Computed values

At the RPBE level, N diffusion along the Σ = 5 symmetrical [001] tilt boundary on the (210) plane in body-centred cubic Mo (remark: the same calculation in r2SCAN missed its lab check) shows an activation energy for migration of interstitial N along [1-20] of 1.54 eV.

According to optB88-vdW//rev-vdW-DF2, the reaction Rh(acac)3* → Rh(CH3C(O)CHC(CH2)O)(acac)2* + H* on Rh(211) precovered with 10.1 H per nm² (1.78 nm² cell, acac: acetylacetonate) (remark: the same calculation in rev-vdW-DF2 missed its lab check on clean surfaces' barriers) has an energy barrier for the surface reaction from the adsorbed initial state of 0.71 eV and a coverage-induced shift of the transition-state energy from its clean-surface value, both relative to the gas phase of 0.89 eV.

At the G0W0@ωB97X-D3(BJ)//ωB97X-D3(BJ) level, gaseous TaF2 (name: tantalum difluoride) (remark: not checked against measurements; a ground state's spin is unsure) shows a binding energy of the occupied level numbered 7 from the HOMO, degenerate sets counted once of 36.4 eV.

At the PBE0-D3(BJ)/SMD//B3LYP-D4 level, Si nitride Si-N scission by H3PO4 (SiF3-NHSiH3 cluster, aqueous phase) (associative attack at 1 molar etchant, with 6 more water molecules included explicitly) (remark: this method missed its lab check; the change with temperature is unreliable; ωB97M-V's Si-N barriers are far below those from measured etch rates) shows a log10(k_Eyring/s⁻¹) per bond at 80 °C with 1 mol/L etchant of 5.7 and a log10(k_Eyring/s⁻¹) per bond at 160 °C with 1 mol/L etchant of 5.3.

At the HSE06 ΔSCF on r²SCAN+rVV10 geometries level, a surface Al atom (bonded to 3 N and F; 1.8 Å below the adsorbate-free surface's top heavy atom) beside intact adsorbed EtSH on (0001)-oriented AlN with three-quarters of a monolayer of fluorine atoms, referenced to the topmost aluminum layer (coverage 1.00 × 10¹⁴ cm⁻²) (remark: its lab check passed, but had no case like this; the slab has an unscreened polarization field; the slab's own field lowers the top's lines by roughly 0.55 eV against the substrate's; its calibration, in a metal, may not carry over; a bond of the surface opens) shows a BE(Al 2p3/2) relative to E_vac of the surface prior to adsorption (single-line experimental calibration) of 80.94 eV.

According to transition-state theory on HSE06-D3(BJ)//r²SCAN+rVV10, the ligand transfer F* + B(CH3)3 → CH3* + BF(CH3)2, which hands CH3 to a top La atom (originally bonded to 9 F) on LaF3(0001) (1.33 nm² cell) (remark: r2SCAN+rVV10 missed its lab check on barriers; a higher saddle may lie on the way; a lower path may exist; the barrier may be largely the molecule's release from another site; the products lie above the transition state; the saddle covers only a later part of the step) has a log10 of the rate of passing over the activation barrier in s⁻¹ per available site, gas reactant at 1 Torr, 150 °C of -14.8, a log10 of the rate of passing over the activation barrier in s⁻¹ per available site, gas reactant at 1 Torr, 250 °C of -11.9, a log10 of the rate of passing over the activation barrier in s⁻¹ per available site, gas reactant at 1 Torr, 350 °C of -9.8, a log10 of the surface reaction rate constant in s⁻¹ at 150 °C, from the adsorbed state of -9.3, a log10 of the surface reaction rate constant in s⁻¹ at 250 °C, from the adsorbed state of -4.9 and a log10 of the surface reaction rate constant in s⁻¹ at 350 °C, from the adsorbed state of -1.9.

At the HISS level, interstitial H near the interface of orthorhombic Hf0.5Zr0.5O2(100) on amorphous SiO2 (1.8 Å into the amorphous SiO2 from interface 1, bonded to 1 O at charge +1, bonded to 1 Si at charge -1) (remark: one site in one model; a metastable level in HSE06; the H stays a proton, with its electrons on the stack's own atoms; its depth differs with its charge; the same calculation in HSE06 missed its lab check) shows an ε(+1/0) − E_VBM (orthorhombic Hf0.5Zr0.5O2) of 6.29 eV and an ε(0/-1) − E_VBM (orthorhombic Hf0.5Zr0.5O2) of 3.31 eV.

At the r²SCAN on HSE06 geometries level, the (Al_Si–B_Si) defect complex in sinoite (Si2N2O) (charge -1, spin 1/2, about C1 symmetry, nucleus: O with 2 Si at 1.62 to 1.63 Å, 2.72 Å from the atom with the most spin) (remark: in a test radical the isotropic part was over 25% off the all-electron value) shows a ¹⁷O A_iso of -2.13 MHz and a ¹⁷O dipolar hyperfine coupling T (A∥ = a_iso + 2T) of -4.08 MHz.

At the PBEsol on HSE06 geometries level, the (N_P–O_P) defect complex in GaP (charge 0, spin 1/2, about Cs symmetry, nucleus: O with 3 Ga at 1.98 to 2.00 Å, part of the defect, 3.08 Å from the atom with the most spin) shows a ¹⁷O A_iso of -102 MHz, a ¹⁷O dipolar hyperfine coupling T (A∥ = a_iso + 2T) of -5.04 MHz, an e²qQ/h for ¹⁷O of 6.40 MHz and a Voronoi spin population of the atom of 0.073 electrons.

At the r²SCAN ΔSCF level, the (N_P–V_P) defect complex in InP (charge -1, atom: In with 1 N at 2.28 Å, 2 P at 2.63 to 2.76 Å and 1 In at 3.10 Å, 2.3 Å from the defect) (remark: such values missed their lab check, which had only other elements; one k-point can split like atoms by about 0.3 eV) shows a ΔEB(In 3d) relative to the perfect crystal of -0.47 eV, an In 3d initial-state CLS vs. defect-free bulk of -0.33 eV and a final-state contribution to the In 3d core-level shift relative to the perfect crystal of -0.14 eV.

At the HSE06 (relaxed in HSE06) level, oxygen vacancy in amorphous tin–zinc oxide (Sn:Zn atomic ratio 1:2) (24 electron-trapping sites sampled, Fermi level at the CBM) (remark: a learned potential made the glass; not checked against measurements) shows a percentage of sites whose stable charge state is 0 of 58 % and a percentage of sites whose stable charge state is +2 of 42 %.

At the transition-state theory on RPBE//r²SCAN+rVV10 level, the reaction NH3 → NH2* + H* (dissociative adsorption) on clean Cu(100) (1.01 nm² simulation cell) (remark: r2SCAN+rVV10 missed its lab check on barriers) shows a log10 of the gas-surface reaction rate in s⁻¹ per free site at a reactant gas pressure of 1 Torr and 100 °C of -13.5, a log10 of the gas-surface reaction rate in s⁻¹ per free site at a reactant gas pressure of 1 Torr and 200 °C of -10.2, a log10 of the gas-surface reaction rate in s⁻¹ per free site at a reactant gas pressure of 1 Torr and 300 °C of -8.0, a log10 of the gas-surface reaction rate in s⁻¹ per free site at a reactant gas pressure of 1 Torr and 400 °C of -6.4, a log10 of the surface reaction rate constant in s⁻¹, starting from the adsorbed state, at 100 °C of -6.8 and a log10 of the surface reaction rate constant in s⁻¹, starting from the adsorbed state, at 200 °C of -2.8.

At the rev-vdW-DF2 level, the reaction AlH(CH3)2* → AlH(CH3)* + CH3* on Al-terminated γ-TiAl(110) precovered with 17.5 F per nm² (periodic surface cell of 1.37 square nanometres) (remark: this method puts whole depositions too far uphill; the surface itself rearranges; an adsorbed state may be short-lived; it may split as it lands; the layer rearranges into a lower form than its reference; the layer has a lower arrangement that the search missed; the search may have missed a lower arrangement of the layer; may include a further rebuilding of the surface) shows a ΔE_rxn (species adsorbed separately) of -0.56 eV.

At the HSE level, the (Si_Zr–Si_Zr) defect complex in monoclinic ZrO2 (P2_1/c) (charge +1, spin 1/2, about C1 symmetry, nucleus: Si with 4 O at 1.64 to 1.66 Å, part of the defect, 2.89 Å from the atom with the most spin) (remark: the isotropic part lacks core polarization) shows a ²⁹Si a_iso of 17.1 MHz and an anisotropic HF interaction constant b for ²⁹Si (defined by A∥ = a + 2b) of -0.59 MHz.

According to RPBE ΔSCF on r²SCAN+rVV10 geometries, a C atom (in C2H5N; bonded to 2 H and N, and to 2 Ta of the surface) of reacted SiMe2(NMe2)2 (split into C4H12NSi (on Ta), C2H5N (on Ta) and H (on Ta)) on clean Ta(110) (coverage 0.81 × 10¹⁴ cm⁻²) (remark: its lab check passed, but had no case like this; other products may be lower) has an EB(C 1s) (EF = 0, calibrated to one experimental line) of 284.85 eV.

According to rev-vdW-DF2//r²SCAN+rVV10, the reaction SnH3* → SnH2* + H* (decomposition of an adsorbed fragment; the group's H moves to a surface Si atom that is three or more bonds from its site, and its Sn atom bonds to a surface Si atom that is two bonds from its site) at the two atoms of one dimer (Si-SnH3 and Si-H) on otherwise clean silicon (001)-(2×1) surface (2.36 nm² simulation cell) (remark: not checked against measurements; a state with two lone dangling bonds may have a lower, spin-polarized form) has a reaction energy of -0.85 eV.